Simulation summary

bare Rh(111), surface Rh atom (bonded to 9 Rh, and to N of the adsorbate; 0.1 Å above the adsorbate-free surface's top heavy atom; one of 2 alike) beside intact adsorbed N2H4, coverage 1.01 per nm² / PBEsol ΔSCF on r2SCAN+rVV10 geometries / BE(Rh 3d5/2) relative to the Fermi edge with single-line experimental calibration 307.14 eV / Rh 3d5/2 relative binding energy (substrate line set to zero) -0.08 eV